Calculated properties

| formula | functional | result |
|---|---|---|
| antimony dopant replacing silicon at site 3 of atomic plane 4 (coordinated by 4 Si) at the interface between silicon and amorphous Ni0.50Si0.50, sample 4 | HSE06 (VASP, unrelaxed) | segregation energy relative to the bulk -0.78 eV; electron SBH shift -1.203 eV |
| Σ5(310) GB in Cu with interstitial S at site 1 | r2SCAN (VASP, on a learned potential's structure, cutoff ev: 450, mesh ang: 32) | grain boundary segregation energy per defect -0.73 eV; grain boundary energy 0.39 J/m2 |
| oxygen adsorbed on a single atomic layer of iridium on palladium (111) subjected to -2% strain | the mean of r2SCAN and BEEF-vdW | adsorption energy E_ads of O at 1/4 monolayer -2.06 eV; differential adsorption energy of oxygen on going from 1/4 to 1/2 monolayer -1.57 eV; energy change on swapping the surface and subsurface layers under oxygen 0.17 eV per atom |
| Σ5(210) GB in Mo with interstitial O at site 1 | r2SCAN (our DFT code, on a learned potential's structure, mesh ang: 32) | grain boundary segregation energy per defect -2.97 eV |